DFT results

PBEsol+D3(BJ) predicts that the (110) facet of Mg2GeSiN4 (Pmn2_1) (8.4 Å slab) has a VBM depth below vacuum of 4.41 eV.
r²SCAN predicts that a sheet of ScSe2 (P-1) (3 layers) has a VBM depth below vacuum of 6.27 eV.
HSE06 gives the (110) facet of Sr2AgBi (Fm-3m) (11.2 Å slab) a VBM depth below vacuum of 3.01 eV.
HSE06 predicts that the (100) facet of YCuBi2 (P4/nmm) (4.5 Å slab) has a VBM depth below vacuum of 4.28 eV.
HSE06 predicts that the (100) facet of AgZnVO4 (I-4) (12.6 Å slab) has a VBM depth below vacuum of 7.95 eV.
r²SCAN predicts that the (100) surface of Rb5Cl4I (I4/mmm) (9.6 Å film) has a VBM depth below vacuum of 4.92 eV.
rVV10 gives an ultrathin sheet of Ta2Cr2O11 (R-3m) (2 ML) a VBM depth below vacuum of 8.46 eV.
HSE06 gives the (10-10) facet of RbNiBr3 (P6_3/mmc) (6.3 Å slab) (remark: not the ground state) a VBM depth below vacuum of 6.20 eV.